CePd₂Al₂In₆ in C2/m by rVV10 (remark: doubtful: it includes the strain energy of another functional's geometry) -> enthalpy of mixing ΔH_mix from the C2/m end members CePd₂Al₈ and CePd₂In₈ 26.36 meV per atom